Simulation summary

Within DFT-PBEsol, the cadmium zinc indium oxide CdZnIn$_4$O$_8$ in #216 is found to have a lowest optical phonon at the zone centre (negative if imaginary) of 76.77 cm⁻¹ and a birefringence (extraordinary less ordinary index) of 0.000.

orthorhombic tridymite (silicon dioxide) in #20 was studied in BKS (force field), where its lowest optical phonon at the zone centre (negative if imaginary) equals 38.43 cm⁻¹.

Cd7Si in P4/mmm was studied in DFT-PBEsol, where its lowest optical phonon at the zone centre (negative if imaginary) equals 28.37 cm⁻¹.

indium(III) nitride was studied in DFT-PBEsol, where its lowest optical phonon at the zone centre (negative if imaginary) equals 83.76 cm⁻¹.

ZrGa2-type TiAl$_2$ was studied in PET-OMat-S (machine-learned potential), where its lowest optical phonon at the zone centre (negative if imaginary) equals 212.5 cm⁻¹.

Within MACE-MPA-0 (machine-learned potential), YHfFe$_2$Co$_2$ intermetallic in #44 is found to have a lowest optical phonon at the zone centre (negative if imaginary) of 102.6 cm⁻¹.

zinc-blende SiGe (-1.6% (110) biaxial strain) was studied in GFN1-xTB (tight binding), where its lowest optical phonon at the zone centre (negative if imaginary) equals 338.0 cm⁻¹.

the cadmium zinc tin oxide CdZnSn$_4$O$_{10}$ in #38 was studied in MACE-MPA-0 (machine-learned potential), where its lowest optical phonon at the zone centre (negative if imaginary) equals 67.23 cm⁻¹.

Within DFT-PBEsol, Na3InF6 in Fm-3m (at 20 GPa) is found to have a lowest optical phonon at the zone centre (negative if imaginary) of -205.8 cm⁻¹.

Within SevenNet-0 (machine-learned potential), tetragonal lanthanum dicarbide (at 6 GPa) is found to have a lowest optical phonon at the zone centre (negative if imaginary) of 208.6 cm⁻¹.

α-stannous oxide in #129 (+3.6% equibiaxial strain in (001), other strain components zero) was studied in PBE+D3, where its lowest optical phonon at the zone centre (negative if imaginary) equals 96.47 cm⁻¹.

Within PET-OMAD-S (machine-learned potential), ZrMoCSn in Pmm2 is found to have a lowest optical phonon at the zone centre (negative if imaginary) of 38.60 cm⁻¹.